First-principles data

r2SCAN+rVV10 gives the band of the Al-C stretch of CH3 bonded to Al (mixed with the antisymmetric Al-O stretch of O bonded to two Al and C; one mode per cell) at the reacting site after the step O-SiMe3* + [AlMe2(OiPr)]2 → O-Al2Me3(OiPr)2* + SiMe4 (earlier: SiMe3(NMe2) binds at O-H and loses NMe2 as HNMe2) on α-cristobalite SiO2(101) with 4.9 single silanols per nm² (1.6 nm² cell) (remark: the product may have lower forms; less sure, as it couples to atoms that were held) a proportion of the band due to the named motion of 33 %.